## Ag<sub>3</sub>Ga<sub>8</sub>Al<sub>2</sub> (C2/m)
r2SCAN meta-GGA results
ε″ (interband, 0.5 eV): 137
ε″ (interband, 0.75 eV): 99
ε″ (interband, 1 eV): 77
ε″ (interband, 1.25 eV): 64
ε″ (interband, 1.5 eV): 51
ε″ (interband, 2 eV): 31

## Nb<sub>2</sub>C (Pbcn)
r2SCAN meta-GGA results
remark: metallic, and in good metals electrons carry most of the heat
K/G: 2.10
compressional wave velocity: 7.22 km/s
transverse sound velocity: 3.89 km/s
Debye sound velocity v<sub>D</sub>: 4.35 km/s
T<sub>D</sub>: 536 K
κ<sub>ph</sub>,min: 1.4 W m⁻¹ K⁻¹
observed: NbC0.5 (alloy, rhombic): Debye temperature = 662 K (calorimetric)